Simulation summary

Task: estimate the r2SCAN meta-GGA result for an O atom (bonded to 2 In, 1 Ga and 1 Zn at 1.82 to 2.27 Å) in low-density amorphous structure of InGaZnO4 at 5.24 grams per cubic centimetre (no defects, quench #7) (remark: such values missed their lab check; a learned potential made the glass).
Answer: ¹⁷O C_Q -4.05 MHz and asymmetry parameter of the nuclear quadrupole interaction 0.21